We ran r2SCAN on monoclinic GeSe2O6 [P21/c] (+1% biaxial strain in the (100) plane) and found that its elastic strain energy is 0.690 meV atom⁻¹ and its average in-plane stress (tensile positive) is 0.771 GPa. When rhombohedral TiNb2TaC3 [R3m] is calculated with MACE-MPA-0 (machine-learned potential) (remark: doubtful: the cell is unstable against strain in DFT), the bulk modulus B is 236 GPa. We ran r2SCAN on rhombohedral InSbO2 [R-3m] and found that its density of electronic states g(E) within roughly 0.2 eV on either side of the Fermi level is 0.141 states/eV per atom. When Cd2GeSiAs4 [I-4] is calculated with GLLB-SC, the electron effective mass is 0.04 m_e. When LaCdZnAl2 [I-4m2] is calculated with PET-MAD-S 1.6 (machine-learned potential) (remark: without LO-TO splitting), the highest Γ-point phonon frequency is 365 1/cm. When rhombohedral V6Mo [R-3] (+1.5% biaxial strain in the (0001) plane) is calculated with LDA, the density of electronic states g(E) within roughly 0.2 eV on either side of the Fermi level is 1.480 states/eV per atom. We ran r2SCAN on tetragonal PbMg4SeTe4 [I4/mmm] (remark: without LO-TO splitting) and found that its highest Γ-point phonon frequency is 215 1/cm. When trigonal HfZrS2Te2 [P-3m1] (+1.5% biaxial strain in the (0001) plane) is calculated with HSE06, the calculated bandgap energy is 0.00 eV. We ran HSE12 on rhombohedral CdHgSeTe [R3m] (+3% biaxial strain in the (0001) plane) and found that its volume per atom is 33.2 Å³/atom. We ran vdW-DF-C09 on Cs2SCl6 [Fm-3m] and found that its min. optical phonon freq. at Γ (imag. as negative) is 65.14 1/cm. When triclinic Cu2Hg2Ga2TeS5 [P1] is calculated with PBEsol, the min. optical phonon freq. at Γ (imag. as negative) is 33.74 1/cm. When monoclinic RuBiSe [P21/c] is calculated with r2SCAN+D3(BJ)-ATM (remark: doubtful: it includes the strain energy of another functional's geometry), the formation energy per atom is -0.32 eV atom⁻¹. When trigonal RuNi2Al3 [P-3m1] is calculated with r2SCAN, the (ρλ)_c is 10.20 10⁻¹⁶ Ω m². We ran r2SCAN on orthorhombic MgY2O4 [Cmcm] (remark: doubtful) and found that its hole effective mass (harmonic mean over directions) is 1.181 m_e. When FeCoAl2 [Fm-3m] (at 10 GPa) is calculated with HSE06, the calculated bandgap energy is 0.00 eV. We ran r2SCAN+D3(BJ) on tetragonal Ba2V2Se2OF2 [I4/mmm] (+1.5% uniaxial strain along [100]) (remark: not the ground state) and found that its volume per atom is 19.2 Å³/atom.